First-principles data

a Si dangling bond (backed by three N) with added Cl near the interface of SiO2 on Si3N4 (z = 6.8 Å into amorphous Si₃N₄, with z = 0 at interface 1) was studied in HISS (remark: one site in one model; the site was built around H, so may be tight; a lower structure may be missing; not checked against measurements), where its binding energy (positive if bound) relative to a free Cl atom (charge +1 before and after) equals 0.09 eV, its binding energy (positive if bound) relative to a free Cl atom (Fermi level at mid-gap of amorphous Si3N4) equals 2.13 eV and its binding energy (positive if bound) relative to a free Cl atom (Fermi level at the CBM of amorphous Si3N4) equals 2.33 eV.
Within HSE06, V_O + Cl near the interface of a-SiO₂ on a-InGaZnO₄ (model 2) (z = 6.6 Å into amorphous InGaZnO₄, with z = 0 at interface 1) (remark: one site in one model; a nearby site is lower; a lower state of another sort isn't counted; a lower structure may be missing; not checked against measurements) is found to have a binding energy (positive if bound) relative to a free Cl atom (Fermi level at the VBM of amorphous InGaZnO4) of 1.67 eV and a binding energy (positive if bound) relative to a free Cl atom (Fermi level at mid-gap of amorphous InGaZnO4) of 2.98 eV.
Within HISS, oxygen vacancy with incorporated chlorine near the interface between amorphous Al₂O₃ and the amorphous InGaZnO₄ beneath it (z = 2.0 Å into amorphous Al₂O₃, with z = 0 at interface 1) (remark: one site in one model; a lower structure may be missing; not checked against measurements) is found to have a binding energy (positive if bound) relative to a free Cl atom (Fermi level at the VBM of amorphous InGaZnO4) of 0.03 eV, a binding energy (positive if bound) relative to a free Cl atom (Fermi level at mid-gap of amorphous InGaZnO4) of 1.81 eV and a binding energy (positive if bound) relative to a free Cl atom (Fermi level at the CBM of amorphous InGaZnO4) of 3.58 eV.
Within HSE06, an O vacancy with added Cl near the interface of amorphous HfO2 on amorphous In2O3 (5.4 Å into the amorphous HfO2 from interface 1) (remark: one site in one model; not checked against measurements) is found to have a binding energy (positive if bound) relative to a free Cl atom (charge +1 before and after) of 4.69 eV.